First-principles data

Sc5GeTe4 (I4/m) / PET-MAD-S 1.6 (machine-learned potential) / shear modulus (Hill average) 34.59 GPa / Young's modulus (Hill average) 87.71 GPa / elastic constant C11 120.0 GPa / elastic constant C12 37.65 GPa / elastic constant C13 24.57 GPa / elastic constant C33 154.9 GPa
NbOF2 (P4/mmm) / MACE-MPA-0 (machine-learned potential) / shear modulus (Hill average) 50.29 GPa / Young's modulus (Hill average) 131.5 GPa / elastic constant C11 228.3 GPa / elastic constant C12 19.02 GPa / elastic constant C13 23.92 GPa / elastic constant C33 498.5 GPa
Au3GaTe4 (I-42m) / PET-OMat-S (machine-learned potential) / shear modulus (Hill average) 14.62 GPa / Young's modulus (Hill average) 39.86 GPa / elastic constant C11 59.76 GPa / elastic constant C12 42.61 GPa / elastic constant C13 42.49 GPa / elastic constant C33 62.38 GPa
Cd2HgZnS4 (Pm) / MACE-MPA-0 (machine-learned potential) / shear modulus (Hill average) 16.67 GPa / Young's modulus (Hill average) 45.17 GPa / Poisson's ratio (Hill average) 0.355 / longitudinal speed of sound in a polycrystal 3.782 km/s / transverse speed of sound in a polycrystal 1.794 km/s / elastic Debye temperature 206.0 K
ScTaP2 (P4/mmm) / PET-OMAD-S (machine-learned potential) / shear modulus (Hill average) 62.36 GPa / Young's modulus (Hill average) 163.0 GPa / elastic constant C11 215.6 GPa / elastic constant C12 157.8 GPa / elastic constant C13 42.52 GPa / elastic constant C33 350.8 GPa
NbWMn4 (P-3m1) / MACE-MPA-0 (machine-learned potential) / shear modulus (Hill average) 73.39 GPa / Young's modulus (Hill average) 197.2 GPa / elastic constant C11 317.4 GPa / elastic constant C12 159.6 GPa / elastic constant C13 157.8 GPa / elastic constant C33 304.7 GPa
Sc6GeC (P2/m) / MACE-MPA-0 (machine-learned potential) / shear modulus (Hill average) 17.89 GPa / Young's modulus (Hill average) 48.57 GPa / Poisson's ratio (Hill average) 0.358 / longitudinal speed of sound in a polycrystal 4.915 km/s / transverse speed of sound in a polycrystal 2.313 km/s / elastic Debye temperature 276.6 K
RbNaCu2H4 (F-43m) / PET-OMat-S (machine-learned potential) / shear modulus (Hill average) 10.80 GPa / Young's modulus (Hill average) 29.53 GPa / elastic constant C11 45.03 GPa / elastic constant C12 33.07 GPa / elastic constant C44 16.04 GPa / Poisson's ratio (Hill average) 0.367
columbium carbide (Immm) / PET-OMat-S (machine-learned potential) / shear modulus (Hill average) 150.5 GPa / Young's modulus (Hill average) 383.9 GPa / Poisson's ratio (Hill average) 0.275 / longitudinal speed of sound in a polycrystal 7.979 km/s / transverse speed of sound in a polycrystal 4.443 km/s / elastic Debye temperature 654.0 K [measured: NbC (B1, Fm-3m): shear modulus 188 GPa (300 K); NbC (Fm-3m): Young's modulus 580 GPa, Poisson's ratio 0.229, Debye temperature 761 K (calorimetric, per gram-atom basis, average or preferred value, low-temperature heat capacity)]
HfSi6CGe6 (Cm) / PET-OMAD-S (machine-learned potential) / shear modulus (Hill average) 35.84 GPa / Young's modulus (Hill average) 93.01 GPa / Poisson's ratio (Hill average) 0.298 / longitudinal speed of sound in a polycrystal 4.995 km/s / transverse speed of sound in a polycrystal 2.681 km/s / elastic Debye temperature 334.6 K
ScNaS2O8 (C2/m) / MACE-MPA-0 (machine-learned potential) / shear modulus (Hill average) 21.34 GPa / Young's modulus (Hill average) 52.71 GPa / Poisson's ratio (Hill average) 0.235 / longitudinal speed of sound in a polycrystal 4.895 km/s / transverse speed of sound in a polycrystal 2.881 km/s / elastic Debye temperature 394.5 K
CsCrSb2S7 (C2) / SevenNet-l3i5 (machine-learned potential) / shear modulus (Hill average) 5.47 GPa / Young's modulus (Hill average) 13.91 GPa / Poisson's ratio (Hill average) 0.270 / longitudinal speed of sound in a polycrystal 2.404 km/s / transverse speed of sound in a polycrystal 1.349 km/s / elastic Debye temperature 139.7 K
WCo2 (C2/m), on the lattice of TaCo2 / PET-OMat-S (machine-learned potential) / shear modulus (Hill average) 88.07 GPa / Young's modulus (Hill average) 231.6 GPa / Poisson's ratio (Hill average) 0.315 / longitudinal speed of sound in a polycrystal 5.004 km/s / transverse speed of sound in a polycrystal 2.601 km/s / elastic Debye temperature 370.2 K
Ti6Al2O (Fm-3m) / DFT-PBEsol / shear modulus (Hill average) 64.05 GPa / Young's modulus (Hill average) 167.2 GPa / elastic constant C11 183.3 GPa / elastic constant C12 123.1 GPa / elastic constant C44 105.5 GPa / Poisson's ratio (Hill average) 0.305
ordered Mg0.5Hg0.5Se (P-4m2) / DFT (r2SCAN) / shear modulus (Hill average) 15.58 GPa / Young's modulus (Hill average) 42.34 GPa / elastic constant C11 76.75 GPa / elastic constant C12 30.78 GPa / elastic constant C13 44.13 GPa
Np2Rh2Sn (P4/mbm) / PET-OMat-S (machine-learned potential) / shear modulus (Hill average) 32.16 GPa / Young's modulus (Hill average) 88.29 GPa / elastic constant C11 158.8 GPa / elastic constant C12 102.0 GPa / elastic constant C13 95.76 GPa / elastic constant C33 137.9 GPa